Computed values

Task: estimate the MACE-MPA-0 (machine-learned potential) result for ZnCdSn3O8 (Cm).
Answer: G_VRH 30.30 GPa, Hill-averaged Young's modulus 83.45 GPa, Γ-point frequency of the computational cell's topmost phonon branch 618.4 cm-1, VRH Poisson's ratio 0.377, speed of sound (longitudinal, polycrystalline) 4.964 km/s and isotropic aggregate VS 2.206 km/s

Q: What does DFT (PBEsol) give for MgSnPAs (R3m)?
A: The G_VRH is 20.22 GPa, the Hill-averaged Young's modulus is 53.49 GPa, the C11 is 91.06 GPa, the C12 is 43.59 GPa, the C13 is 26.96 GPa and the C33 is 79.27 GPa.

Task: estimate the PET-OMAD-S (machine-learned potential) result for zircon-type BiVO4.
Answer: G_VRH 35.14 GPa, Hill-averaged Young's modulus 95.82 GPa, C11 195.3 GPa, C12 44.29 GPa, C13 82.99 GPa and C33 269.5 GPa

Q: What does r2SCAN meta-GGA give for LaInO3 (P21/m)?
A: The G_VRH is 42.70 GPa, the Hill-averaged Young's modulus is 110.8 GPa, the VRH Poisson's ratio is 0.298, the speed of sound (longitudinal, polycrystalline) is 4.910 km/s and the isotropic aggregate VS is 2.634 km/s.

Task: estimate the PET-MAD-S 1.6 (machine-learned potential) result for Zn4Mg2Se4TeS (Cm).
Answer: G_VRH 23.40 GPa, Hill-averaged Young's modulus 61.27 GPa, VRH Poisson's ratio 0.309, speed of sound (longitudinal, polycrystalline) 4.356 km/s, isotropic aggregate VS 2.289 km/s and θD^el 263.0 K

Task: estimate the MACE-MPA-0 (machine-learned potential) result for HfSn2GeO8 (Cmm2).
Answer: G_VRH 96.85 GPa, Hill-averaged Young's modulus 247.7 GPa, VRH Poisson's ratio 0.279, speed of sound (longitudinal, polycrystalline) 6.615 km/s, isotropic aggregate VS 3.663 km/s and θD^el 533.4 K

Task: estimate the SevenNet-l3i5+D3(BJ) (machine-learned potential) result for NaInSnO4 (I-4).
Answer: G_VRH 12.68 GPa, Hill-averaged Young's modulus 34.39 GPa, C11 48.79 GPa, C12 35.29 GPa, C13 36.07 GPa and C33 46.21 GPa

Task: estimate the PET-OMAD-S (machine-learned potential) result for SnZrI4Cl2 (P-1).
Answer: G_VRH 8.15 GPa, Hill-averaged Young's modulus 20.32 GPa, Γ-point frequency of the computational cell's topmost phonon branch 263.0 cm-1, ΔE_mix vs. R-3 SnZrCl6 and R-3 SnZrI6 15.00 meV atom⁻¹, VRH Poisson's ratio 0.247 and speed of sound (longitudinal, polycrystalline) 2.296 km/s

Q: What does MACE-MPA-0 (machine-learned potential) give for ordered CuAl0.5Ga1.5O4 (R-3m)?
A: The G_VRH is 54.48 GPa, the Hill-averaged Young's modulus is 145.9 GPa, the Γ-point frequency of the computational cell's topmost phonon branch is 603.7 cm-1, the ΔE_mix vs. Fd-3m CuAl2O4 and Fd-3m CuGa2O4 is 6.023 meV atom⁻¹, the VRH Poisson's ratio is 0.340 and the speed of sound (longitudinal, polycrystalline) is 6.345 km/s.

Q: What does MACE-MPA-0 (machine-learned potential) give for TiW2Co (Imm2)?
A: The G_VRH is 64.15 GPa, the Hill-averaged Young's modulus is 175.7 GPa, the VRH Poisson's ratio is 0.369, the speed of sound (longitudinal, polycrystalline) is 4.795 km/s, the isotropic aggregate VS is 2.181 km/s and the θD^el is 299.5 K.

Task: estimate the PET-OMat-S (machine-learned potential) result for ordered Mg0.25Hg0.5Zn0.25S (R3m).
Answer: G_VRH 19.84 GPa, Hill-averaged Young's modulus 53.09 GPa, C11 85.02 GPa, C12 40.35 GPa, C13 36.07 GPa and C33 97.09 GPa

Task: estimate the PET-OMat-S (machine-learned potential) result for ordered Ga0.25Al0.75As0.5P0.25Sb0.25 (Cm).
Answer: G_VRH 36.77 GPa, Hill-averaged Young's modulus 92.25 GPa, Γ-point frequency of the computational cell's topmost phonon branch 373.3 cm-1, ΔE_mix vs. R3m GaAl3P3Sb and R3m GaAl3As3Sb 2.762 meV atom⁻¹, VRH Poisson's ratio 0.254 and calculated Vickers hardness (empirical relation) 5.553 GPa